First-principles data

Ca3NbVO8 [Cm] by MVS (remark: doubtful) => electron effective mass m* 4.49 m0